{"formula": "P1 Sb1 Sn1 Zn1", "sg": "I2₁2₁2₁", "case": "O_P, 1 out of 8", "xc": "r2SCAN+D3(BJ)", "substitution energy E_sub [eV]": -0.52}
{"formula": "Br1 H1 I1 Y1", "sg": "P6̄m2", "case": "Hf_Y (site 2 of 2), 1 out of 8", "xc": "HSE06+D3(BJ)", "substitution energy E_sub [eV]": 3.39}
{"formula": "Al5 Ba4 In1 Sr1", "sg": "P6̄m2", "case": "La_Ba (14-fold site), 1 out of 12", "xc": "DFT-PBEsol", "remark": "doubtful", "substitution energy E_sub [eV]": -0.46}
{"formula": "Ta3Si5C8", "sg": "Pm", "case": "Sb substituting for Si (site 4 of 5), 1 in 10", "xc": "DFT-HSE06", "substitution energy E_sub [eV]": 1.91}
{"formula": "SrBi2ZrO6", "sg": "R3", "case": "Ge substituting for Bi (site 2 of 2), 1 in 8", "xc": "MACE-MPA-0 (machine-learned potential)", "substitution energy E_sub [eV]": 0.10}
{"formula": "Ag3 As2 Fr1 Rb2", "sg": "R3̄m", "case": "Si_As, 1 out of 8", "xc": "r2SCAN+D3(BJ)", "substitution energy E_sub [eV]": 2.35}
{"formula": "LiBa4Sb3O12", "sg": "Im-3m", "case": "Sr substituting for Ba, 1 in 8", "xc": "MACE-MPA-0+D3(BJ) (machine-learned potential)", "substitution energy E_sub [eV]": 0.00}
{"formula": "zinc-blende AlAs", "sg": "F-43m", "case": "Bi substituting for As, 1 in 27", "xc": "r2SCAN+D3(BJ)-ATM", "substitution energy E_sub [eV]": 1.79}
{"formula": "Ba6 Ni1 Pt1", "sg": "P3̄1c", "case": "Pd_Pt, 1 out of 4", "xc": "DFT-HSE06", "remark": "doubtful: it includes the strain energy of another functional's geometry", "substitution energy E_sub [eV]": 0.62}
{"formula": "Al3 As2 Sb1", "sg": "Pmn2₁", "case": "Sn_Al (next to 4 As), 1 out of 12", "xc": "DFT-PBEsol", "remark": "doubtful", "substitution energy E_sub [eV]": 1.37}
{"formula": "Nb2 Se6 Ti1", "case": "As_Se (next to 1 Nb and 2 Ti) in a sheet, 1 out of 18", "xc": "DFT-r2SCAN", "remark": "doubtful", "substitution energy E_sub [eV]": 1.28}
{"formula": "Mo4As3P", "sg": "Pm", "case": "Si substituting for As (site 1 of 3), 1 in 12", "xc": "SevenNet-0 (machine-learned potential)", "substitution energy E_sub [eV]": -0.19}
{"formula": "Cd1 F1 Ra1 Sb1", "sg": "P4/nmm", "case": "Se_Sb, 1 out of 8", "xc": "rMS-RPBEl", "remark": "doubtful: it includes the strain energy of another functional's geometry", "substitution energy E_sub [eV]": -0.61}
{"formula": "H4 Pt1 Sr2", "sg": "I4/mmm", "case": "Rh_Pt, 1 out of 5", "xc": "DFT-PBEsol", "substitution energy E_sub [eV]": 2.00}
{"formula": "Lu4 O9 Sr3", "sg": "R3", "case": "Ti_Lu (site 3 of 4), 1 out of 8", "xc": "r2SCAN+rVV10", "substitution energy E_sub [eV]": 2.18}
{"formula": "chalcopyrite magnesium germanium arsenide", "case": "Ga_Mg, 1 out of 8", "xc": "DFT-r2SCAN", "substitution energy E_sub [eV]": 1.31}
{"formula": "Al1 Ca1 Pt1", "sg": "P4/nmm", "case": "Hf_Ca, 1 out of 8", "xc": "PET-OMat-S (machine-learned potential)", "substitution energy E_sub [eV]": 0.74}
{"formula": "tantalum monoxide", "sg": "Pm3̄m", "case": "Sb_Ta, 1 out of 12", "xc": "DFT-HSE06", "substitution energy E_sub [eV]": 4.40}
{"formula": "Co1 W1", "sg": "P6₃/mmc", "case": "Ni_Co, 1 out of 18", "xc": "DFT-r2SCAN", "substitution energy E_sub [eV]": -0.07}
{"formula": "Ag1 Nb1 O7 Se2", "sg": "Cmcm", "case": "Te_Se, 1 out of 8", "xc": "r2SCAN+rVV10", "remark": "doubtful: it includes the strain energy of another functional's geometry", "substitution energy E_sub [eV]": -0.82}
{"formula": "Al3 In1 P4", "sg": "R3m", "case": "Ti_In, 1 out of 4", "xc": "DFT (LDA)", "remark": "doubtful: it includes the strain energy of another functional's geometry", "substitution energy E_sub [eV]": -0.10}
{"formula": "tetragonal lanthanum vanadate", "sg": "I4₁/amd", "case": "In_V, 1 out of 6", "xc": "DFT-PBEsol", "substitution energy E_sub [eV]": 9.23}
{"formula": "Cd3 S1 Se1 Te1", "sg": "P6₃mc", "case": "P_S, 1 out of 6", "xc": "DFT-r2SCAN", "substitution energy E_sub [eV]": 2.11}
{"formula": "Ge4 Se2 Sn1 Te3", "sg": "R3m", "case": "Sb_Se (site 1 of 2), 1 out of 8", "xc": "SCAN+rVV10", "remark": "doubtful: it includes the strain energy of another functional's geometry", "substitution energy E_sub [eV]": 0.76}